Fe$_8$Sn (I4/mmm, tetragonal) was studied in r2SCAN (remark: doubtful: it relaxed to a cell whose proportions differ from the given one's by over 8%), where its average DOS within approximately ±0.2 eV of the Fermi level equals 0.674 states/eV per atom, its spin polarization near the Fermi level equals -51.26 % and its maximum local spin moment equals 2.866 μ_B. Within HSE06, a $\mathrm{Ga_{Ge}}$ center (next to 5 Ni and 4 Pt) in PtNi$_3$Ge$_2$ (P4mm, tetragonal) (Ga doping level: 25%) is found to have an average DOS within approximately ±0.4 eV of the Fermi level of 0.184 states/eV per atom. Within r2SCAN, TiNb3NiCu3 (Pmm2) is found to have an average DOS within approximately ±0.4 eV of the Fermi level of 0.712 states/eV per atom and a formation energy referenced to the Pmm2 phases of Ti$_4$NiCu$_3$ and Nb$_4$NiCu$_3$ of 2.354 meV per atom. A slab model of the (110) surface of YMnAu$_4$ (roughly 8 Å in thickness, outermost Au sites occupied by Ag) was studied in PBEsol, where its net spin moment equals 0.7 μB per atom. Within r2SCAN+SOC, BaSrIn (F$\bar{4}$3m, cubic) is found to have an average DOS within approximately ±0.2 eV of the Fermi level of 1.363 states/eV per atom and a ⟨v$_F$⟩ of 2.022 10⁵ m/s. RhNiCu$_2$ (R$\bar{3}$m, rhombohedral) was studied in PET-OMat-S (machine-learned potential), where its bulk elastic modulus equals 178 GPa. A $\mathrm{Bi_{Sb}}$ center (site 1 of 3) in SbTe (P$\bar{3}$m1, trigonal) (1 in every 24 substituted) was studied in rVV10, where its ΔE$_{sub}$ equals -0.2 eV. Mg$_2$Si (P$\bar{6}$2m, hexagonal) was studied in r2SCAN, where its average DOS within approximately ±0.2 eV of the Fermi level equals 0.188 states/eV per atom. Within PBEsol, P substituting for N in LaCN2F (Cmcm) (1 in 20) is found to have a ΔE$_{sub}$ of 3.1 eV. In$_3$Se$_2$S$_2$(001) (C2/m, monoclinic) (slab thickness = 19.9 Å) was studied in HSE06, where its average DOS within approximately ±0.2 eV of the Fermi level equals 0.180 states/eV per atom. Within HSEsol, the (311) surface of IrSn2 (Fm-3m) (5.7 Å film) is found to have an average DOS within approximately ±0.2 eV of the Fermi level of 0.427 states/eV per atom. A $\mathrm{Cd_{Ca}}$ center in Ca$_2$MgPd$_4$Sb$_3$ (P$\bar{4}$m2, tetragonal) (1 in every 8 substituted) was studied in SG4, where its average DOS within approximately ±0.4 eV of the Fermi level equals 0.495 states/eV per atom. A $\mathrm{Ge_{Al}}$ center (next to 4 P) in Ga$_3$Al$_2$P$_3$Sb$_2$ (R3m, rhombohedral) (Ge doping level: 12.5%) was studied in rVV10, where its average DOS within approximately ±0.4 eV of the Fermi level equals 0.104 states/eV per atom. Within r2SCAN, a $\mathrm{Zn_{Bi}}$ center (site 2 of 2) in triclinic BiTaO$_4$ (1 in every 4 substituted) (remark: doubtful: it includes the strain energy of another functional's geometry) is found to have a ΔE$_{sub}$ of 1.9 eV. Within HSE06, heterogenite (HCoO$_2$) (R$\bar{3}$m, rhombohedral) (remark: doubtful: it includes the strain energy of another functional's geometry) is found to have an E$_{form}$ of -1.3 eV per atom. CaPt$_3$P(100) (I4mm, tetragonal) (slab thickness = 6.0 Å) was studied in PBEsol, where its E$_{vac}$ − E$_F$ equals 4.2 eV.